hexagonal NaBaPtH₃ (P6₃/mmc) by r2SCAN -> m_h* (ab plane) 0.75 m0, c-axis hole mass m_h,c 1.4 m0
orthorhombic GaO (Immm) by r2SCAN -> c-axis hole mass m_h,c 0.22 m0, hole mass along the b-axis 1.5 m0, m_h* along a 8.3 m0
Li3CuSe2 (Ibam) by r2SCAN -> c-axis hole mass m_h,c 0.76 m0, hole mass along the b-axis 1.7 m0, m_h* along a 1.9 m0
monoclinic SrLaO₂(O₂) (Cm) by r2SCAN -> effective hole mass along a direction tilted 16° from the normal to the a–b plane 2.0 m0, m_h* (16° from a) 4.3 m0, hole mass along the b-axis 6.6 m0
monoclinic Na₂PmSmS₄ (P2/m) by r2SCAN -> effective mass of holes along c* 1.0 m0, m_h* along a 1.7 m0, hole mass along the b-axis 1.7 m0
monoclinic Na₂HgIn₂Br₆ (C2/m) by r²SCAN+rVV10 -> hole eff. mass (4° from [101]) 0.90 m0, hole eff. mass (13° from [101̄]) 9.9 m0, hole mass along the b-axis 21 m0
Ca2LaRuO6 (Pc) by r2SCAN -> valence-band hole effective mass at an angle of 3° to c 14 m0, hole mass along the b-axis 14 m0, hole effective mass at 3 degrees from the direction perpendicular to the bc plane 25 m0
Na2TmSbS4 (P2/m) by r2SCAN -> m_h* (3° from a) 0.29 m0, hole mass along the b-axis 1.4 m0, effective hole mass along a direction tilted 3° from the normal to the a–b plane 2.0 m0